Q: What does r2SCAN molecular dynamics give for the recoil ejection of SiO from the surface of Si₀.₅Ge₀.₅(100)-(2 × 1) with singly H-capped dimer atoms and 13.1 × 10¹⁴ cm⁻² of added O (kick along the outward normal to the group SiO as a whole with ligands that it shared with its neighbours, which has 3 Si-O and 1 O-Si bonds to the surface and whose Si lies 4.83 Å below the highest atom, 1.22 nm² cell at 0 K, one trajectory after a recoil of 22.4 eV)?
A: The m(SiO) within the atomic spheres at t = 224.56 fs is 0.00 μ_B.